Computed values

At the PBE level, CoInNb<sub>2</sub>S<sub>2</sub> (space group Pm) shows an average distance from the In site to its 7 nearest neighbors of 2.761 Å.

At the PBEsol level, As<sub>4</sub>Mg<sub>4</sub>RbSc (space group P2/m) (+3% biaxial strain in (001), no Poisson relaxation) shows a reciprocal of the direction-averaged inverse hole effective mass of 0.225 mₑ, a strain energy of 14.71 meV atom⁻¹ and an average in-plane normal stress (+ tensile, − compressive) of 3.188 GPa.

According to revPBE+D3(BJ), AsGa<sub>3</sub>N<sub>4</sub> (space group P3m1) has a volume of 12 Å3/atom.

At the SevenNet-0 (machine-learned potential) level, Ruddlesden-Popper O<sub>4</sub>SnSr<sub>2</sub> (space group I4/mmm) ((100) in-plane biaxial strain of +2.4%) (remark: without LO-TO splitting) shows a highest Γ-point phonon frequency of 687 1/cm.